Task: estimate the r²SCAN result for the neutral As(In) defect in orthorhombic AlGa2InAs4 (Pmm2) (calculated in a cell of 32 atoms).
Answer: average outward relaxation of the first-neighbor shell around the defect -0.001 Å and maximum host-atom displacement 0.038 Å

Task: estimate the r²SCAN result for the neutral V(Si) defect (next to 3 Mo, 5 Si and 2 Ta) in monoclinic MoTa2Ge2Si4 (C2) (calculated in a cell of 27 atoms).
Answer: average outward relaxation of the first-neighbor shell around the defect -0.015 Å and maximum host-atom displacement 0.165 Å